r2SCAN+rVV10 predicts that the band of the bend of OH bonded to Si (mixed with the bend of CH bonded to two C and Hf; one mode per cell) at the reacting site after the step O-Hf(C5H5)2Cl* + H2O → O-Hf(C5H5)2(OH)* + HCl (earlier: HfCp2Cl2 binds at O-H and loses Cl as HCl) on α-cristobalite SiO2(101) slab bearing 4.9 single silanols (≡Si-OH) per square nanometer of surface (1.6 nm² surface cell) (remark: the product may have lower forms) has a weight of the assigned motion in the band of 39 %.